Simulation summary

According to PBEsol, Pd3Au4 (010) (space group Immm, #71) (9.8 Å thick layer) has a surface energy of 1.63 J/m².

According to r2SCAN+SOC, Heusler HfPd2Sn (110) (space group Fm-3m, #225) (6.9 Å thick layer) has a density of states within about 0.2 eV of the Fermi level of 0.671 states/eV per atom.

At the HSE06 level, Hg(Al) (3-fold site) in Ga2Al2N3P (space group R3m, #160) (on 1 of 8 sublattice sites) shows a density of states within about 0.4 eV of the Fermi level of 0.040 states/eV per atom.

According to r2SCAN+rVV10, TlCuS (space group P4/nmm, #129) (remark: doubtful: the gap is so narrow that the bands may be inverted) has a hole mass (harmonic mean over directions) of 0.541 m_e.

At the PBEsol level, Sr(Mo) (site 1 of 2) in MoN (space group P63/mmc, #194) (on 1 of 16 sublattice sites) shows a density of states within about 0.4 eV of the Fermi level of 0.389 states/eV per atom.

According to SCAN+rVV10, N(C) (site 2 of 4) in Nb2W5C7 (space group P-6m2, #187) (x_N = 14.3%) has a density of states within about 0.4 eV of the Fermi level of 0.262 states/eV per atom.

According to HSE06, neutral V(Cu) (4-fold site) in Ba2MgCu3As4 (space group P-4m2, #115) (simulation box of 30 atoms) has a density of states within about 0.4 eV of the Fermi level of 0.267 states/eV per atom.

According to MACE-MPA-0 (machine-learned potential), Ti2NbIn (space group P4/mmm, #123) has a volume of 18.5 Å³ per atom.

According to MS0, O(N) (site 3 of 6) in TaW2N3 (space group P3m1, #156) (on 1 of 24 sublattice sites) has a density of states within about 0.4 eV of the Fermi level of 0.589 states/eV per atom.

At the HSE06 level, LaY3Lu4O12 (space group Pm, #6) (remark: doubtful: it includes the strain energy of another functional's geometry) shows an energy of mixing from LaLuO3 and YLuO3 in the Pnma structure of 6.499 meV/atom.

At the optB88-vdW level, Ca3Au4Ge2 (110) (space group C2/m, #12) (8.2 Å thick layer) (remark: doubtful: it includes the strain energy of another functional's geometry) shows a surface energy of 1.06 J/m².

At the HSE03 level, Fe(Al) (next to 8 Al and 4 W) in W4PtCuAl10 (space group I4/mmm, #139) (x_Fe = 10%) shows a density of states within about 0.4 eV of the Fermi level of 0.312 states/eV per atom, a spin polarisation near the Fermi level of -19.03 %, a net spin moment of the cell of 5.031 μB and a largest spin moment on one atom of 3.397 μB.

At the HSE06 level, Nb3Al5 (space group P4/mmm, #123) shows a density of states within about 0.4 eV of the Fermi level of 0.344 states/eV per atom.

At the HSE12s level, Cr2AlC (11-20) (space group R-3m, #166) (5.6 Å thick layer) shows a density of states within about 0.2 eV of the Fermi level of 0.291 states/eV per atom, a spin polarisation near the Fermi level of 6.42 % and a largest spin moment on one atom of 3.060 μB.

At the HSE06+D3(BJ) level, Cd(Ga) (next to 1 Au and 4 Te) in AuGaTe2 (space group P1, #1) (on 1 of 8 sublattice sites) (remark: doubtful: it includes the strain energy of another functional's geometry) shows a substitution energy of 0.29 eV.

At the HISS level, IrNi3B2 (110) (space group C2/m, #12) (10.1 Å thick layer) (remark: doubtful: it includes the strain energy of another functional's geometry) shows a surface energy of 2.42 J/m².